Simulation summary

formula, space group, system, experiment, theory, remark, result
ordered BaHf0.5Zr0.5O3, "P4/mmm, No. 123", "neutral interstitial Li, supercell size: 30 atoms, reference: pure elements", -, PBE, doubtful: it includes the strain energy of another functional's geometry, defect formation energy 2.19 eV
corundum-type rhodium sesquioxide(0001) surface, -, film thickness 9.3 Å, "bulk Rh2O3 (III, Pbca): band gap = 1.2 eV", HSE06@PBE, -, calculated smallest direct gap 1.730 eV
Mg3Au, -, "thin film exposing the (0001) face, roughly 8 angstroms thick", -, r²SCAN, -, calculated band gap 0.00 eV
ScVAl2(110) surface, "Pmmm, No. 47", film thickness 6.9 Å, -, PBEsol, -, surface energy 1.59 J/m²
Hg3Mg3SeS5, P31m, -, -, PBEsol, -, mean electron mass 0.10 electron masses
α-zirconium, -, -, "a = 3.229, c = 5.141 Å (hcp), density = 6.49 g/cm³ (hcp, 298 K)", PBE, -, lattice constant a 3.233 Å; lattice constant c 5.171 Å; density 6.473 g/cm³; mean distance to the nearest neighbour 3.189 Å; mean distance from Zr to its 12 nearest neighbours 3.211 Å
ordered W0.5Mo0.5GeSi, "Amm2, No. 38", -, -, PBE, -, energy of formation -0.20 eV per atom
SnSSe, -, sheet, -, r²SCAN, doubtful, electron affinity 5.44 eV
gallium(II) chloride(001) surface, "Pnna, No. 52", film thickness 14.2 Å, -, WC, doubtful: it includes the strain energy of another functional's geometry, surface energy 0.09 J/m²
As2SSe2, "Cm, No. 8", "ultrathin sheet, 2-layer slab", -, LDA, doubtful, ionization potential 5.14 eV
wurtzite boron nitride, -, -, BN (phase not stated): band gap = 5.9 eV (298 K), HSE06@PBE, -, calculated band gap 6.55 eV
alpha-cristobalite SiO2, P41212, "(001) surface, 8.8 Å film", "SiO2 (amorphous): mean surface energy = 0.26 J/m² (296 K, total surface energy, anhydrous, heat of solution)", Vashishta (force field), -, surface energy 0.32 J/m²